DFT results

Compound; System; Theory; N 2p contribution to the hole orbital after ionisation without geometry relaxation [%]; C 2p contribution to the hole orbital after ionisation without geometry relaxation [%]; H 1s contribution to the hole orbital after ionisation without geometry relaxation [%]; Root-mean-square radius of the orbital emptied on vertical ionisation [Å]
gaseous SbMe2(NEtMe); name: (ethylmethylamido)dimethylantimony; ωB97M-V//ωB97X-D3(BJ); 70; 12; 11; 1.7